{"formula": "Nd3Rh4Sn13 intermetallic", "sg": "Pm-3n, No. 223", "xc": "DFT-r2SCAN", "nearest-neighbour Rh–Sn distance [angstrom]": 2.67, "nearest-neighbour Sn–Sn distance [angstrom]": 2.99, "nearest-neighbour Nd–Sn distance [angstrom]": 3.42}